Task: estimate the r²SCAN result for Ta at the (11-23)[1-100] symmetric tilt grain boundary in hcp Ru (substituting for Ru 1.2 Å from the boundary plane, one solute atom per 0.83 nm²) (remark: this method missed its lab check).
Answer: segregation energy from a substitutional site in bulk Ru (negative if bound) -0.34 eV